First-principles data

When the point defect Ca_Sr (12-fold site) in Sr3Zn2Sn2 (C2/m) (1/15 substitution) is calculated with r2SCAN+rVV10, the substitution energy is 0.19 eV.
When the point defect Ge_O in rhombohedral barium titanate (1/21 substitution) is calculated with GAM (remark: doubtful: it includes the strain energy of another functional's geometry), the substitution energy is 8.53 eV.
When the point defect Se_S (site 1 of 2) in Bi2S3O12 (C2/c) (1/6 substitution) is calculated with HSE06 (remark: doubtful: it includes the strain energy of another functional's geometry), the substitution energy is 3.39 eV.
We ran MACE-MPA-0 (machine-learned potential) on Os substituting for Fe in VFeIrPt (Pmmm) (1 in 8) and found that its substitution energy is 0.11 eV.